unsaturated Ge bond with Ge_2Si back-bonds near the SiO2/Si0.25Ge0.75(001) interface, Si0.25Ge0.75 being strain-free, in the Si0.25Ge0.75, 0.5 Å away from interface 2 by DFT-HSE06 (remark: one site in one model; one charge is only metastable; this method failed its lab check on Si and SiC) → transition level above valence band of Si0.25Ge0.75 (+1/0) -0.40 eV, transition level below conduction band of Si0.25Ge0.75 (+1/0) 1.23 eV, transition level above valence band of amorphous SiO2 (+1/0) 3.98 eV, transition level below conduction band of amorphous SiO2 (+1/0) 3.49 eV